Calculated properties

r²SCAN ΔSCF on r²SCAN+rVV10 geometries run on bare (111)-oriented iridium surface, surface Ir atom (bonded to 9 Ir, and to C of the adsorbate; 0.1 Å above the adsorbate-free surface's top heavy atom) beside the adsorbed product of the step RuCp2 → Ru(C5H5)* + C5H5*, adsorbed at a surface density of 0.98 × 10¹⁴ per cm² (remark: its lab check passed, but had no case like this; the product may have lower forms) finished: Ir 4f7/2 core-level binding energy relative to E_F (calibrated against one experimental peak) = 60.53 eV, E_B(Ir 4f7/2) − E_B(substrate Ir 4f7/2) = -0.28 eV, initial-state contribution to the substrate-referenced iridium 4f7/2 binding-energy shift = -0.41 eV, final-state contribution to the Ir 4f7/2 core-level shift relative to the substrate peak = 0.13 eV